Al4Cu2RuIr (space group Cmm2); PET-OMat-S (machine-learned potential) (remark: without LO-TO splitting); top optical phonon: 488 cm-1
AsTe2 (space group C2/m); r2SCAN meta-GGA (remark: without LO-TO splitting); top optical phonon: 212 cm-1
SbSO (space group I4/mmm), +2% uniaxial strain along [110], other dimensions held; r2SCAN meta-GGA (remark: without LO-TO splitting); top optical phonon: 517 cm-1
NaK3N4I2 (space group Cm); DFT (PBEsol) (remark: without LO-TO splitting); top optical phonon: 1901 cm-1
HfSnO4 (space group Pmn21); r2SCAN meta-GGA (remark: without LO-TO splitting); top optical phonon: 788 cm-1
TlCl2Br (space group Cm), at 4.5 GPa; rVV10 (remark: without LO-TO splitting); top optical phonon: 249 cm-1
Sc3SeP2 (space group Immm); PET-OMat-S (machine-learned potential) (remark: without LO-TO splitting); top optical phonon: 325 cm-1
AlB2-type ZrB2 (space group P6/mmm), +6.75% shear strain between [11-20] and [1-100]; r2SCAN meta-GGA (remark: without LO-TO splitting); top optical phonon: 866 cm-1
Al3Cu3NbTa (space group P4mm), +1.5% biaxial strain in the (001) plane; r2SCAN meta-GGA (remark: without LO-TO splitting); top optical phonon: 332 cm-1
SrNa2SiS3Se (space group Cm); PET-MAD-S 1.6 (machine-learned potential) (remark: without LO-TO splitting); top optical phonon: 514 cm-1
InAg2 (space group Fd-3m); PET-OMat-S (machine-learned potential) (remark: without LO-TO splitting); top optical phonon: 226 cm-1
Hf2NaN3 (space group P-3m1), -0.5% biaxial strain in the (0001) plane; BLYP (remark: without LO-TO splitting); top optical phonon: 623 cm-1
CaRhNiSi2 (space group I-4m2), +2.4% uniaxial strain along [110]; SevenNet-l3i5 (machine-learned potential) (remark: without LO-TO splitting); top optical phonon: 346 cm-1
CaPtP (space group P63/mmc); r2SCAN meta-GGA (remark: without LO-TO splitting); top optical phonon: 337 cm-1
Mg2Cd3S5 (space group R3m), at 0.5 GPa; r2SCAN meta-GGA (remark: without LO-TO splitting); top optical phonon: 396 cm-1
Ag2ZnSnS4 (space group I-42m), +0.5% biaxial strain in the (110) plane; DFT (PBEsol) (remark: without LO-TO splitting); top optical phonon: 328 cm-1
magnesium fluosilicate (space group Fm-3m); r2SCAN meta-GGA (remark: without LO-TO splitting); top optical phonon: 740 cm-1
AlFe2Zr2 (space group Immm), -1.5% uniaxial strain along [100]; DFT (PBEsol) (remark: without LO-TO splitting); top optical phonon: 360 cm-1
ZnCoRhTa (space group I-4m2), at 20 GPa; PET-MAD-S 1.6 (machine-learned potential) (remark: without LO-TO splitting); top optical phonon: 262 cm-1
Al3PAs2 (space group Pmm2); r2SCAN meta-GGA (remark: without LO-TO splitting); top optical phonon: 436 cm-1
K2AsBr5 (space group C2); DFT (PBEsol) (remark: without LO-TO splitting); top optical phonon: 230 cm-1
Cu2Ge (space group Fm-3m); WC (remark: without LO-TO splitting); top optical phonon: 215 cm-1
Al2CaTe4 (space group Cccm); DFT (PBEsol) (remark: without LO-TO splitting); top optical phonon: 353 cm-1
PtIr2Ti3 (space group P4/mmm); r2SCAN meta-GGA (remark: without LO-TO splitting); top optical phonon: 303 cm-1
Ga3Sc4N7 (space group R3m); PET-OMat-S (machine-learned potential) (remark: without LO-TO splitting); top optical phonon: 652 cm-1
HfScN2 (space group P63/mmc); PET-OMat-S (machine-learned potential) (remark: without LO-TO splitting); top optical phonon: 593 cm-1
BaCa2SeO6 (space group R-3), -1% biaxial strain in the (0001) plane; DFT (PBEsol) (remark: without LO-TO splitting); top optical phonon: 687 cm-1
GaZn2CaSi (space group I-4m2); DFT (PBEsol) (remark: without LO-TO splitting); top optical phonon: 244 cm-1
Pt2Ru4WTa (space group I4/mmm); DFT (PBEsol) (remark: without LO-TO splitting); top optical phonon: 255 cm-1
MnPbO3 (space group R-3); r2SCAN meta-GGA (remark: without LO-TO splitting); top optical phonon: 693 cm-1
FeTi4 (space group I4/m), at 3 GPa; EAM (force field) (remark: without LO-TO splitting); top optical phonon: 317 cm-1
RuInNaH6 (space group P312); DFT-LDA (remark: without LO-TO splitting); top optical phonon: 2006 cm-1